Within r2SCAN, Mg₄Ta₂O₉ (space group P321) (remark: doubtful: it includes the strain energy of another functional's geometry) is found to have a configurational energy relative to the ordered P3̄c1 structure containing 50% unlike pairs of 138.6 meV atom⁻¹.